Simulation summary

Q: What does harmonic transition-state theory on optB88-vdW//rev-vdW-DF2 give for the reaction Al(CH3CH(CH2)CH3)I* → AlI* + CH3CH(CH2)CH3* on Al/Cu-terminated η2-CuAl(001) (axes b < c < a) (remark: the same calculation in rev-vdW-DF2 missed its lab check on barriers)?
A: The log₁₀ of the forward rate constant kf (s⁻¹) at 200 °C is 6.2, the log₁₀ of the forward rate constant kf (s⁻¹) at 300 °C is 7.3, the log₁₀ of the forward rate constant kf (s⁻¹) at 400 °C is 8.0 and the log10 of the reverse rate constant in s⁻¹ at 300 °C, per site at unit coverages is 5.7.

Task: estimate the harmonic transition-state theory on r2SCAN+rVV10//rev-vdW-DF2 result for acac release from adsorbed SiI2OC(CH3)(CHC(CH3)(O)) to give adsorbed acac and adsorbed SiI2 on Sc/Si-terminated ScSi(010) (axes c < a < b) (acac: acetylacetonate) (remark: the same calculation in rev-vdW-DF2 missed its lab check on barriers; only an estimate, as no saddle converged; a reactant or product has no intact minimum; further bonds break past the saddle).
Answer: log₁₀ of the forward rate constant kf (s⁻¹) at 200 °C 8.5, log₁₀ of the forward rate constant kf (s⁻¹) at 300 °C 9.2 and log₁₀ of the forward rate constant kf (s⁻¹) at 400 °C 9.7

Q: What does harmonic transition-state theory on RPBE//rev-vdW-DF2 give for the surface reaction Si2H6(ads) → 2 SiH3(ads) on Ru(0001) with 2.5 preadsorbed acetylacetonate ligands per nm² (1.59 nm² cell, acac: acetylacetonate) (remark: an adsorbate has partly split; an adsorbed state may be short-lived; it may split as it lands)?
A: The log₁₀ of the forward rate constant kf (s⁻¹) at 200 °C is 13.0, the log₁₀ of the forward rate constant kf (s⁻¹) at 300 °C is 13.1 and the log₁₀ of the forward rate constant kf (s⁻¹) at 400 °C is 13.1.

Task: estimate the harmonic transition-state theory on r2SCAN+rVV10//rev-vdW-DF2 result for the surface reaction CH2OH(a) → HCHO(a) + H(a) on the N termination of ε-TaN(10-11) (remark: the same calculation in rev-vdW-DF2 missed its lab check on barriers).
Answer: log₁₀ of the forward rate constant kf (s⁻¹) at 200 °C 9.5, log₁₀ of the forward rate constant kf (s⁻¹) at 300 °C 10.1, log₁₀ of the forward rate constant kf (s⁻¹) at 400 °C 10.4 and log10 of the reverse rate constant in s⁻¹ at 300 °C, per site at unit coverages -7.4

Task: estimate the harmonic transition-state theory on rev-vdW-DF2 result for the *Al(N(CH3)2)3 + *RuCl2(CO)3 → *Al(N(CH3)2)3Cl + *RuCl(CO)3 step over the Al–Ru-terminated RuAl (110) facet (remark: this method missed its lab check on barriers; the saddle is only one stage's, and another may be higher; a much lower path may exist; DFT didn't follow the whole path).
Answer: log10 of the forward rate coefficient in s⁻¹ per surface site at 200 °C, for unit coverages of the reactants -19.9, log10 of the forward rate coefficient in s⁻¹ per surface site at 300 °C, for unit coverages of the reactants -14.1, log10 of the forward rate coefficient in s⁻¹ per surface site at 400 °C, for unit coverages of the reactants -10.0 and log10 of the reverse rate constant in s⁻¹ at 300 °C, per site at unit coverages -16.5

Q: What does harmonic transition-state theory on r2SCAN+rVV10//rev-vdW-DF2 give for the reaction Rh(CH2CHCH2)(CO)2* → Rh(CH2CHCH2)(CO)* + CO* on Si-terminated MnP-type RhSi(011) (axes b < a < c) precovered with 7.6 Cl per nm² (1.58 nm² cell) (remark: the same calculation in rev-vdW-DF2 missed its lab check on clean surfaces' barriers; the layer rearranges into a higher form than its reference, and a lower one may exist; may be too fast, as any rise to the separated fragments isn't counted)?
A: The log₁₀ of the forward rate constant kf (s⁻¹) at 200 °C is 12.2, the log₁₀ of the forward rate constant kf (s⁻¹) at 300 °C is 12.6, the log₁₀ of the forward rate constant kf (s⁻¹) at 400 °C is 12.8 and the log10 of the reactive sticking coefficient at 300 °C, neglecting site blocking by the layer is 0.0.

Task: estimate the harmonic transition-state theory on RPBE//rev-vdW-DF2 result for SiI2N(C(CH3)(NCH(CH3)2))(CH(CH3)2)* → SiIN(C(CH3)(NCH(CH3)2))(CH(CH3)2)* + I* on Ni/Si-terminated NiSi(010) (axes b < a < c) (remark: may include a sideways shift of the top layer, which this method favours).
Answer: log₁₀ of the forward rate constant kf (s⁻¹) at 200 °C 12.8, log₁₀ of the forward rate constant kf (s⁻¹) at 300 °C 12.8 and log₁₀ of the forward rate constant kf (s⁻¹) at 400 °C 12.9

Q: What does harmonic transition-state theory on RPBE//rev-vdW-DF2 give for the reaction Al(dmap)(CH3)2* → Al(dmap)(CH3)* + CH3* on Al-terminated θ-CuAl2(001) precovered with 3.3 dmap per nm² (1.83 nm² cell, dmap: 1-dimethylamino-2-propoxide) (remark: the surface itself rearranges; the layer rearranges into a higher form than its reference, and a lower one may exist; the reactant is unbound in this method, so this means little)?
A: The log₁₀ of the forward rate constant kf (s⁻¹) at 200 °C is -27.1, the log₁₀ of the forward rate constant kf (s⁻¹) at 300 °C is -20.6 and the log₁₀ of the forward rate constant kf (s⁻¹) at 400 °C is -16.0.

Task: estimate the harmonic transition-state theory on optB88-vdW//rev-vdW-DF2 result for the fragmentation of surface-bound SiClOCH3 into CH3O and SiCl adsorbates on ZrSi2(021) (Si as the terminating layer, unit cell edges c < a < b) (remark: the same calculation in rev-vdW-DF2 missed its lab check on barriers; the barrier may be too low, as DFT didn't follow the whole path).
Answer: log₁₀ of the forward rate constant kf (s⁻¹) at 200 °C 5.8, log₁₀ of the forward rate constant kf (s⁻¹) at 300 °C 6.9, log₁₀ of the forward rate constant kf (s⁻¹) at 400 °C 7.6 and log10 of the reverse rate constant in s⁻¹ at 300 °C, per site at unit coverages 1.3

Q: What does harmonic transition-state theory on rev-vdW-DF2 give for the reaction SiH2Cl2* → SiHCl2* + H* on Si-terminated TaSi2(10-12) precovered with 15.7 F per nm² (1.53 nm² cell) (remark: this method missed its lab check on clean surfaces' barriers; the surface itself rearranges; the layer rearranges into a lower form than its reference; it may split as it lands; the layer has a lower arrangement that the search missed; counts from the reactant's rearranged layer; the search may have missed a lower arrangement of the layer; may include a further rebuilding of the surface)?
A: The log₁₀ of the forward rate constant kf (s⁻¹) at 200 °C is -6.3, the log₁₀ of the forward rate constant kf (s⁻¹) at 300 °C is -3.1 and the log₁₀ of the forward rate constant kf (s⁻¹) at 400 °C is -0.9.

Q: What does harmonic transition-state theory on RPBE//rev-vdW-DF2 give for the reaction Zr(C2H5)CpCl2* + H* → ZrCpCl2* + C2H6* on Al-terminated D023-ZrAl3(110) (remark: a bond is so stretched that an adsorbate may be little more than its pieces; the barrier may be far too high, as the path may not begin at the reactant's lowest pose; the path may not begin at the reactant's pose)?
A: The log10 of the forward rate coefficient in s⁻¹ per surface site at 200 °C, for unit coverages of the reactants is 5.9, the log10 of the forward rate coefficient in s⁻¹ per surface site at 300 °C, for unit coverages of the reactants is 7.1 and the log10 of the forward rate coefficient in s⁻¹ per surface site at 400 °C, for unit coverages of the reactants is 8.0.

Q: What does harmonic transition-state theory on optB88-vdW//rev-vdW-DF2 give for the surface reaction RuF5* → RuF4* + F* on the (110) face of CsCl-type RuSi with mixed Ru–Si termination and 16.5 preadsorbed Ru per nm² (0.97 nm² cell) (remark: the same calculation in rev-vdW-DF2 missed its lab check on clean surfaces' barriers; the program warned about an electronic state; it may split as it lands; may be too fast, as any rise to the separated fragments isn't counted)?
A: The log₁₀ of the forward rate constant kf (s⁻¹) at 200 °C is 9.6, the log₁₀ of the forward rate constant kf (s⁻¹) at 300 °C is 10.3 and the log₁₀ of the forward rate constant kf (s⁻¹) at 400 °C is 10.8.

Task: estimate the harmonic transition-state theory on r2SCAN+rVV10//rev-vdW-DF2 result for the reaction Ir(EtCp)(CO)2* → Ir(EtCp)(CO)* + CO* on Ir(111) precovered with 5.6 NH per nm² (1.61 nm² cell) (remark: the same calculation in rev-vdW-DF2 missed its lab check on clean surfaces' barriers; the layer rearranges into a higher form than its reference, and a lower one may exist; an adsorbate's ring lies on the surface, and has nearly left its metal; the layer has a lower arrangement that the search missed; the barrier may be too high, as the path starts above the reactants' lowest state; the search may have missed a lower arrangement of the layer; may be too fast, as any rise to the separated fragments isn't counted).
Answer: log₁₀ of the forward rate constant kf (s⁻¹) at 200 °C 0.7, log₁₀ of the forward rate constant kf (s⁻¹) at 300 °C 3.0 and log₁₀ of the forward rate constant kf (s⁻¹) at 400 °C 4.5

Q: What does harmonic transition-state theory on r2SCAN+rVV10//rev-vdW-DF2 give for the loss of one H atom from adsorbed (CH3)3CNH2 to the Mo(110) surface, leaving CH3C(CH2)(CH3)NH2* and H*, at a CO precoverage of 10.7 per nm² (1.12 nm² cell) (remark: the same calculation in rev-vdW-DF2 missed its lab check on clean surfaces' barriers; may be too fast, as any rise to the separated fragments isn't counted)?
A: The log₁₀ of the forward rate constant kf (s⁻¹) at 200 °C is 7.8, the log₁₀ of the forward rate constant kf (s⁻¹) at 300 °C is 8.1 and the log₁₀ of the forward rate constant kf (s⁻¹) at 400 °C is 8.3.

Task: estimate the harmonic transition-state theory on optB88-vdW//rev-vdW-DF2 result for H transfer from adsorbed SiHBr to the Mo/Si-terminated tetragonal MoSi2(110) surface to give SiBr* and H* (remark: the same calculation in rev-vdW-DF2 missed its lab check on barriers; only an estimate, as no saddle converged).
Answer: log₁₀ of the forward rate constant kf (s⁻¹) at 200 °C 9.3, log₁₀ of the forward rate constant kf (s⁻¹) at 300 °C 9.9, log₁₀ of the forward rate constant kf (s⁻¹) at 400 °C 10.4 and log10 of the reverse rate constant in s⁻¹ at 300 °C, per site at unit coverages 8.4

Task: estimate the harmonic transition-state theory on optB88-vdW//rev-vdW-DF2 result for the reaction POF3* → PF2O* + F* on Pt(111) (remark: the same calculation in rev-vdW-DF2 missed its lab check on barriers; the saddle is mainly another motion than the bond's breaking).
Answer: log₁₀ of the forward rate constant kf (s⁻¹) at 200 °C 3.5, log₁₀ of the forward rate constant kf (s⁻¹) at 300 °C 4.8, log₁₀ of the forward rate constant kf (s⁻¹) at 400 °C 5.7, log10 of the reverse rate constant in s⁻¹ at 300 °C, per site at unit coverages 7.6 and log10 of the fraction of gas-phase collisions with the surface that lead to reaction at 300 °C -7.6